Simulation summary

Crystal	Space group	Theory	Remark	Result
W<sub>2</sub>Ag<sub>2</sub>CuAl<sub>3</sub>	P4mm	LDA	-	D(E) averaged from about 0.2 eV below to about 0.2 eV above E<sub>F</sub> 0.528 states/eV per atom
RuAu3	Cmmm	PET-MAD-S 1.6 (machine-learned potential)	without LO-TO splitting	highest optical phonon frequency at Γ 175 1/cm